DFT results

formula & symmetry & theory & lowest zone-center optical phonon frequency (negative if imaginary) [1/cm] \\
\hline
In$_{3}$AlAsP$_{3}$ & Pmm2 & r2SCAN & 65.06 \\